formula & case & functional & remark & Bader charge of F (ground state) [e] & Bader charge of F (with the core hole, counting its charge) [e] & adsorbate's gain of Bader electrons with the core hole (which overstates the charge transfer) \\
\hline
bare AlN(10-10) & F atom (bonded to Al of the surface) of reacted F2 (split into 2 × F (on Al)), coverage 1.08 per nm² & r²SCAN on r²SCAN+rVV10 geometries & other products may be lower & -0.87 & -0.01 & 0.15 \\
bare anatase-phase TiO₂ (101) substrate & F atom (bonded to Mo, and to Ti of the surface; one of 2 alike) of intact adsorbed MoF6, at a coverage of 0.86/nm² & r²SCAN on r²SCAN+rVV10 geometries & at best metastable, as a reacted form is lower & -0.65 & 0.00 & 0.21 \\